rock-salt SnTe (space group Fm-3m), Tl substituting for Sn, 1 in 16
functional: LDA+U
computed occupied-unoccupied gap: 0.000 eV

Ge5La8Pt (space group I-4, #82), Sb_Ge (site 2 of 2), 1 in every 10 substituted
functional: DFT-HSE06
computed occupied-unoccupied gap: 0.000 eV

B1 magnesium selenide, Ni_Mg, 1 in every 27 substituted
functional: PBEsol+SOC
computed occupied-unoccupied gap: 0.499 eV

Cd5ZnS6 (space group Pm), neutral Cd vacancy (site 4 of 5), 24-atom cell
functional: DD-RSH-CAM
computed occupied-unoccupied gap: 0.000 eV
total spin moment m_s of the cell: 2 μB
maximum atom-resolved spin moment: 0.327 μB